{"formula": "SnSb2Te4", "sg": "R-3m, rhombohedral", "case": "mobile electrons", "xc": "r²SCAN + SOC", "remark": "The undoped crystal's own electrons and holes change the coefficient by 10 μV/K or more up to 10¹⁸ per cm³ at 300 K, up to 10¹⁹ at 600 K and up to 10²⁰ at 900 K, and the second set's often at heavier doping and lower temperature too. Those values, of which some even have their sign reversed, hang on the gap, and on giving electrons and holes the same relaxation time. r2SCAN usually makes a gap too narrow. HSE06 gives these bands a gap of 0.12 eV", "thermoelectric power (TEP) at 600 K with doping of 1e+18 per cubic centimetre [μV/K]": 82, "thermoelectric power (TEP) at 600 K with doping of 1e+19 per cubic centimetre [μV/K]": -88, "thermoelectric power (TEP) at 600 K with doping of 1e+20 per cubic centimetre [μV/K]": -128, "thermoelectric power (TEP) at 600 K with doping of 1e+21 per cubic centimetre [μV/K]": -112}
{"formula": "YPSe3S", "sg": "P-1, triclinic", "xc": "HSE", "clamped-ion dielectric permittivity ε(∞)": 5.48, "refractive index n": 2.34, "birefringence δ": 0.342, "normal-incidence reflectance below the band gap": 0.161, "electronic polarisability [Å³ per formula unit]": 22.4}
{"formula": "ordered In1.5Ga0.5O3", "sg": "R-3, rhombohedral", "case": "hole carriers", "xc": "r²SCAN + SOC", "thermoelectric power (TEP) at 900 K with doping of 1e+18 per cubic centimetre [μV/K]": 854, "thermoelectric power (TEP) at 900 K with doping of 1e+19 per cubic centimetre [μV/K]": 656, "thermoelectric power (TEP) at 900 K with doping of 1e+20 per cubic centimetre [μV/K]": 457, "thermoelectric power (TEP) at 900 K with doping of 1e+21 per cubic centimetre [μV/K]": 259}
{"formula": "BaVTeO6", "sg": "P-31c, trigonal", "case": "calculated at 300 K", "xc": "r²SCAN", "heat-carrier mean free path (median) [nm]": 19, "median heat-carrier speed [km/s]": 2.6, "median lifetime of heat-carrying phonons [ps]": 8.2}
{"formula": "tavorite-type LiNi(SO4)F", "case": "calculated at 300 K", "xc": "r²SCAN+U", "lattice thermal conductivity along the a axis within a single 100 nm grain [W/m-K]": 2.6, "phonon thermal conductivity in the b direction inside one 100 nm grain [W/m-K]": 2.8, "phonon thermal conductivity in the c direction inside one 100 nm grain [W/m-K]": 2.4}
{"formula": "Ni2TaAl", "sg": "Fm-3m", "xc": "r²SCAN", "temperature coefficient of resistivity at 300 K [% per K]": 0.34, "electrical resistivity at 77 K [micro-ohm cm]": 13, "8 nm wire resistivity at 300 K along the best of three axes [micro-ohm cm]": 73, "current-weighted carrier mean free path ℓ (300 K) [nm]": 2.2, "Drude relaxation time at 300 K [fs]": 4.4, "electronic thermal conductivity from the Wiedemann–Franz law at 300 K [W/m-K]": 12}
{"formula": "Sn2Se3", "sg": "Cc, monoclinic", "xc": "r²SCAN+rVV10", "first moment of the normalized tin partial phonon density of states [cm⁻¹]": 114, "first moment of the normalized selenium partial phonon density of states [cm⁻¹]": 122}
{"formula": "InAsSe3", "sg": "Cmc21, orthorhombic", "case": "mobile electrons", "xc": "HSE06 + SOC", "(PF/τ)_max (300 K, abs(S) ≥ 100 μV/K) [×10¹⁰ W/(m K² s)]": 5.2, "(PF/τ)_max (600 K, abs(S) ≥ 100 μV/K) [×10¹⁰ W/(m K² s)]": 32}